According to r2SCAN with half a core hole, an O atom (neighbours In at 2.08 Å (which has 5 O), In at 2.17 Å (6 O), In at 2.20 Å (6 O), In at 2.58 Å (6 O)) in amorphous-phase In2O3 (pristine structure from quench run 5, 1 eV line broadening, absolute energy scale set by the measured peak of ZnO) (remark: not checked against measurements; a learned potential made the glass) has an O K-edge absorption intensity at the top of peak 1 of 2 (as a cross section) of 1.16 Mb and an O K-edge absorption cross section at the 2nd of 2 peaks of 1.00 Mb.
At the r2SCAN+rVV10 level, a single Al adatom on bare β-Si3N4(0001) (remark: it lies within the top layers, so is no ordinary adatom; the surface is metastable, as it has a lower form) shows an adatom–N bond length (shortest) at the most stable site of 1.87 Å, an adatom height at the lowest-energy site, relative to the outermost atom of the clean surface of -0.26 Å, a q_Bader at the most stable adsorption site of 2.46 e and an absolute value of the Hirshfeld-projected spin moment on the adatom, most stable site of 0.09 μ_B.